Simulation summary

With DFT-r2SCAN, we obtain for CuGe2P3 in Imm2 a root-mean-square displacement of Cu along one axis at 0 K of 0.045 Å, a root-mean-square displacement of Ge along one axis at 0 K of 0.040 Å and a root-mean-square displacement of P along one axis at 0 K of 0.047 Å.
With r²SCAN+rVV10, we obtain for CdSnSbP in I212121 a root-mean-square displacement of Cd along one axis at 0 K of 0.047 Å, a root-mean-square displacement of Sn along one axis at 0 K of 0.040 Å, a root-mean-square displacement of Sb along one axis at 0 K of 0.041 Å and a root-mean-square displacement of P along one axis at 0 K of 0.052 Å.
With DFT-r2SCAN, we obtain for PrBS3 in Pna21 a root-mean-square displacement of Pr along one axis at 0 K of 0.037 Å, a root-mean-square displacement of B along one axis at 0 K of 0.061 Å and a root-mean-square displacement of S along one axis at 0 K of 0.054 Å.
With DFT-r2SCAN, we obtain for KHTeOF4 in P21 a root-mean-square displacement of K along one axis at 0 K of 0.066 Å, a root-mean-square displacement of H along one axis at 0 K of 0.137 Å, a root-mean-square displacement of Te along one axis at 0 K of 0.043 Å, a root-mean-square displacement of O along one axis at 0 K of 0.070 Å and a root-mean-square displacement of F along one axis at 0 K of 0.079 Å.